DFT results

* Zr substituting for Ni at the Σ9 (221)[1-10] symmetric tilt grain boundary in CsCl-type NiAl, on a Ni site at a distance of 2.8 Å from the grain boundary plane, 1 solute atom per 0.74 nm² of boundary: r²SCAN (remark: not checked against measurements; a lower, rearranged form isn't counted) segregation energy from a substitutional site in bulk NiAl (negative if bound) -0.68 eV